crystal; space group; system; method; d_NN(F–Hf) [angstrom]; radial force constant of the shortest F–Hf pair [eV/Å²]; distance between F and its 2nd closest neighboring Hf atom [angstrom]; bond-stretching force constant between fluorine and its 2nd closest hafnium atom [eV/Å²]; F–Hf distance (3rd nearest Hf atom) [angstrom]; F–Hf stretching force constant for the 3rd nearest Hf atom [eV/Å²]
monoclinic HfO2; P21/c; F on O's site, threefold O site, charge +1; HSE06; 2.14; 3.7; 2.17; 2.2; 2.27; 0.9